{"formula": "GaAl3AsBi3", "sg": "P3m1, No. 156", "case": "in the unit cell of GaAl3AsSb3", "xc": "HISS+SOC", "remark": "doubtful", "calculated electronic band gap [eV]": 0.37}
{"formula": "AgCu2AsSe4", "sg": "I-42m", "xc": "HSE06", "remark": "doubtful", "calculated electronic band gap [eV]": 0.38}
{"formula": "SnZrS2Se2", "sg": "Pm, No. 6", "xc": "HSE06", "calculated electronic band gap [eV]": 0.33}
{"formula": "WCaO4", "sg": "I41/a, No. 88", "xc": "RS-DDH", "calculated electronic band gap [eV]": 6.71}
{"formula": "PbGa2Br6", "sg": "R3, No. 146", "xc": "HSE06+D3", "calculated electronic band gap [eV]": 3.43}
{"formula": "PtSnS4", "sg": "P-3m1, No. 164", "case": "external pressure of 2 GPa", "xc": "HSE06+D3(BJ)", "calculated electronic band gap [eV]": 1.35}
{"formula": "AlBP2", "sg": "R3m", "case": "+1.2% shear strain between [1-100] and [0001]", "xc": "HSE06", "calculated electronic band gap [eV]": 1.30}
{"formula": "PtV", "sg": "Cmmm, No. 65", "xc": "r2SCAN", "calculated electronic band gap [eV]": 0.00}
{"formula": "LuSi2TaO8", "sg": "I-4m2, No. 119", "case": "in the unit cell of LaSi2TaO8", "xc": "HSE06", "calculated electronic band gap [eV]": 4.69}
{"formula": "MoPt4", "sg": "I4/m", "xc": "LDA", "calculated electronic band gap [eV]": 0.00}
{"formula": "ordered Mg0.5Zn0.5Te", "sg": "R3m, No. 160", "case": "(0001)-plane biaxial strain: +1.5%, cell clamped out of plane", "xc": "HSE06", "calculated electronic band gap [eV]": 2.13}
{"formula": "LaPdSi", "sg": "P-6m2", "case": "-2.4% uniaxial strain along [1-100]", "xc": "HSE06", "calculated electronic band gap [eV]": 0.00}